DFT results

formula	case	functional	remark	O 1s binding energy shift in the initial-state approximation, relative to the O mean in the pristine film [eV]	O 1s binding energy shift without final-state effects, relative to the same atom in the absence of the defect [eV]
a-InGaZnO$_{4}$ obtained at a quenching rate of 3 K ps⁻¹	O atom (bonded to 1 In, 2 Ga and 1 Zn; 2.88 Å from the defect) at an O vacancy holding two H (charge +2; as one H on metal and a hydroxyl; the missing O was bonded to 3 In and 1 Zn; nearest metals In at 2.1 Å, In at 2.1 Å, In at 2.6 Å, Zn at 2.7 Å and Ga at 3.2 Å)	r²SCAN	not checked against measurements; a learned potential made the glass; without the cell's charged background, about 0.2 eV higher per unit of positive charge; with the core hole its sign may differ	0.07	0.32